DFT results

Formula	Space group	System	Method	Remark	Result
zinc telluride	No. 216	Pb on the Zn site (PbZn)	hybrid DFT (HSE06)	-	ZPL energy for electron capture by the +1 charge state 1.67 eV; relaxation energy E_rel (electron capture, initial charge +1) 0.25 eV; average vibrational quantum for electron capture by a centre of charge +1 17 meV; classical electron capture barrier ΔEb (initial charge +1) 1.98 eV; vertical emission energy for radiative electron capture by the +1 state 1.42 eV; emission bandwidth at room temperature for electron capture by a center of charge +1 0.27 eV
cubic SrTiO3	Pm-3m	Mn on Sr's site	DD-RSH-CAM	this method missed its lab check on levels	ZPL energy for electron capture by the +1 charge state 2.53 eV; relaxation energy E_rel (electron capture, initial charge +1) 2.03 eV; average vibrational quantum for electron capture by a centre of charge +1 63 meV; lower limit of the Huang-Rhys parameter for electron capture at q = +1 32.1; classical electron capture barrier ΔEb (initial charge +1) 0.03 eV
tetragonal perovskite lead titanate	-	Se on the O site (SeO), substitutional site 1b, coordination number 1 with Ti ligands, mean bond length at the site 1.76 Å	r2SCAN with HSE06 band edges	an unsure finite-size correction	ZPL energy for electron capture by the +6 charge state 2.23 eV; relaxation energy E_rel (electron capture, initial charge +6) 0.47 eV; average vibrational quantum for electron capture by a centre of charge +6 52 meV; lower limit of the Huang-Rhys parameter for electron capture at q = +6 8.9; classical electron capture barrier ΔEb (initial charge +6) 1.67 eV; emission bandwidth at room temperature for electron capture by a center of charge +6 0.42 eV
HfSiO4	I41/amd	Fe on Si's site	r2SCAN with HSE06 band edges	this method missed its lab check on levels	ZPL energy for electron capture by the 0 charge state 4.83 eV; relaxation energy E_rel (electron capture, initial charge 0) 1.14 eV; average vibrational quantum for electron capture by a centre of charge 0 87 meV; lower limit of the Huang-Rhys parameter for electron capture at q = 0 13.2; classical electron capture barrier ΔEb (initial charge 0) 2.99 eV; emission bandwidth at room temperature for electron capture by a center of charge 0 0.77 eV
cubic La2O3	Ia-3	Pt on La's site, on the 24d site with 6 O neighbours at a mean 2.45 Å	DD-RSH-CAM	-	ZPL energy for electron capture by the 0 charge state 3.59 eV; relaxation energy E_rel (electron capture, initial charge 0) 1.57 eV; vertical emission energy for radiative electron capture by the 0 state 2.02 eV; emission bandwidth at room temperature for electron capture by a center of charge 0 0.79 eV
ordered AlSb0.125As0.875	No. 216	Cd on the Al site (CdAl), ordered alloy, 16e site, 3 As + 1 Sb neighbours at a mean 2.49 Å	DD-RSH-CAM	this method missed its lab check on levels	ZPL energy for electron capture by the 0 charge state 0.95 eV; relaxation energy E_rel (electron capture, initial charge 0) 0.19 eV; average vibrational quantum for electron capture by a centre of charge 0 35 meV; lower limit of the Huang-Rhys parameter for electron capture at q = 0 5.5; classical electron capture barrier ΔEb (initial charge 0) 0.75 eV; vertical emission energy for radiative electron capture by the 0 state 0.76 eV
ZrSiO4	I41/amd	Pd on Si's site	hybrid DFT (HSE06)	-	no-phonon line energy for hole trapping by the defect in charge state -2 3.41 eV; Franck–Condon shift for hole capture at charge -2 1.01 eV; mean phonon energy ħω for hole capture at q = -2 70 meV; Huang–Rhys factor S (lower bound, hole capture, q = -2) 14.3; classical energy barrier for hole capture by multiphonon emission at charge -2 1.43 eV; emission maximum assuming radiative hole capture by a center of charge -2 2.40 eV
ordered In0.25Al0.75As	No. 215	Nb on the In site (NbIn), alloy with an ordered atomic arrangement	hybrid DFT (HSE06)	-	ZPL energy for electron capture by the +1 charge state 1.54 eV; relaxation energy E_rel (electron capture, initial charge +1) 0.15 eV; average vibrational quantum for electron capture by a centre of charge +1 34 meV; lower limit of the Huang-Rhys parameter for electron capture at q = +1 4.3; classical electron capture barrier ΔEb (initial charge +1) 3.31 eV; vertical emission energy for radiative electron capture by the +1 state 1.39 eV
ordered Mg0.5Zn0.5Se	No. 115	interstitial Mo atom (Mo_i), alloy with an ordered atomic arrangement	r2SCAN+rVV10 with HSE06 band edges	a lower state may be missing	no-phonon line energy for hole trapping by the defect in charge state +1 1.54 eV; Franck–Condon shift for hole capture at charge +1 0.31 eV; mean phonon energy ħω for hole capture at q = +1 27 meV; Huang–Rhys factor S (lower bound, hole capture, q = +1) 11.9; classical energy barrier for hole capture by multiphonon emission at charge +1 1.20 eV; emission FWHM at room temperature for hole capture in charge state +1 0.31 eV
CuAu-ordered Ga0.5Al0.5As	No. 115	vanadium on the Ga site, alloy with an ordered atomic arrangement	hybrid DFT (HSE06)	this method missed its lab check on levels	no-phonon line energy for hole trapping by the defect in charge state -1 1.42 eV; Franck–Condon shift for hole capture at charge -1 0.18 eV; mean phonon energy ħω for hole capture at q = -1 29 meV; Huang–Rhys factor S (lower bound, hole capture, q = -1) 6.4; classical energy barrier for hole capture by multiphonon emission at charge -1 2.12 eV; emission maximum assuming radiative hole capture by a center of charge -1 1.24 eV
Aurivillius-phase strontium bismuth tantalate	No. 36	Pt on the Ta site (PtTa)	hybrid DFT (HSE06)	-	ZPL energy for electron capture by the 0 charge state 2.76 eV; relaxation energy E_rel (electron capture, initial charge 0) 1.00 eV; average vibrational quantum for electron capture by a centre of charge 0 59 meV; lower limit of the Huang-Rhys parameter for electron capture at q = 0 16.9; classical electron capture barrier ΔEb (initial charge 0) 0.77 eV; vertical emission energy for radiative electron capture by the 0 state 1.76 eV
monoclinic arsenic triselenide	-	Rh on the As site (RhAs), 4e position, CN = 3 (Se), average neighbour distance 2.42 Å	hybrid DFT (HSE06)	-	no-phonon line energy for hole trapping by the defect in charge state -1 1.49 eV; Franck–Condon shift for hole capture at charge -1 0.31 eV; mean phonon energy ħω for hole capture at q = -1 22 meV; Huang–Rhys factor S (lower bound, hole capture, q = -1) 14.2; classical energy barrier for hole capture by multiphonon emission at charge -1 1.11 eV; emission maximum assuming radiative hole capture by a center of charge -1 1.18 eV